First-principles data

compound, symmetry, case, method, average volume per atom [A^3/atom]
Ga3BP4, P-4m2, +2.25% biaxial strain in the (001) plane, DFT-LDA, 18.1
Ge5Se4Te, I4/mmm, -, GGA-PBEsol, 22.4